HISS run on KNCO (space group R3m, #160), (11-20) slab, 6.2 Å slab finished: calculated direct band gap = 6.028 eV
r2SCAN meta-GGA run on Pd4Cu3Ga2, (10-10)-cut slab, ca. 7 Å thick, in the ordered crystal's own setting finished: mean density of states in a window of roughly ±0.2 eV centred on EF = 0.352 states/eV per atom